monoclinic SnFe$_2$CsCl$_8$ (space group No. 12) by r2SCAN+U+rVV10 → minimum iron–chlorine bond distance d$_{min}$ 2.21 Å, minimum tin–chlorine bond distance d$_{min}$ 2.90 Å, minimum cesium–chlorine bond distance d$_{min}$ 3.29 Å
Pd3Cd2In (space group Cmmm) by DFT (r2SCAN) → minimum palladium–indium bond distance d$_{min}$ 2.76 Å, minimum palladium–cadmium bond distance d$_{min}$ 2.81 Å
orthorhombic USCl$_9$ (space group No. 19) by r2SCAN+rVV10 → minimum sulfur–chlorine bond distance d$_{min}$ 2.00 Å, minimum uranium–chlorine bond distance d$_{min}$ 2.50 Å
orthorhombic IrBiY$_2$O$_8$ (space group No. 65) by DFT (r2SCAN) → minimum iridium–oxygen bond distance d$_{min}$ 1.90 Å, minimum bismuth–oxygen bond distance d$_{min}$ 2.09 Å, minimum yttrium–oxygen bond distance d$_{min}$ 2.19 Å
cubic Ga$_4$Cu$_4$Ca$_3$ (space group No. 217) by DFT (r2SCAN) → minimum copper–gallium bond distance d$_{min}$ 2.33 Å, minimum calcium–gallium bond distance d$_{min}$ 3.08 Å
monoclinic Cd$_2$Ca$_3$P$_4$ (space group No. 12) by DFT (r2SCAN) → minimum P–P interatomic distance 2.26 Å, minimum cadmium–phosphorus bond distance d$_{min}$ 2.61 Å, minimum calcium–phosphorus bond distance d$_{min}$ 2.87 Å
monoclinic NpGa$_2$PbBr$_8$ (space group No. 10) by r2SCAN+rVV10 → minimum neptunium–bromine bond distance d$_{min}$ 2.71 Å, minimum gallium–bromine bond distance d$_{min}$ 2.85 Å, minimum lead–bromine bond distance d$_{min}$ 2.99 Å
orthorhombic Ga$_2$Y$_3$Si$_3$ (space group No. 63) by DFT (r2SCAN) → minimum Si–Si interatomic distance 2.30 Å, minimum gallium–silicon bond distance d$_{min}$ 2.40 Å, minimum yttrium–silicon bond distance d$_{min}$ 2.91 Å, minimum yttrium–gallium bond distance d$_{min}$ 2.94 Å